Computed values

Calculations on a silicon substitutional on aluminum neighboring an yttrium substitutional on aluminum in α-aluminum(III) oxide (charge 0, spin 1/2, about C3 symmetry, nucleus: Al with 6 O at 1.83 to 2.01 Å, 3.39 Å from the atom with the most spin, mean of 3 alike) with r2SCAN on HSE06 geometries (remark: this charge is never the stable one; the isotropic part lacks core polarization) yield an a_iso(²⁷Al) of 6.85 MHz and a b(²⁷Al) = (A_∥ − A_iso)/2 of 0.60 MHz.

Calculations on a silicon substitutional on aluminum neighboring a titanium substitutional on aluminum in w-aluminium nitride (charge -1, spin 3/2, about C1 symmetry, nucleus: Al with 4 N at 1.85 to 1.91 Å, 5.24 Å from the atom with the most spin) with HSE06 (remark: the isotropic part lacks core polarization) yield an a_iso(²⁷Al) of 18.0 MHz and a b(²⁷Al) = (A_∥ − A_iso)/2 of 0.82 MHz.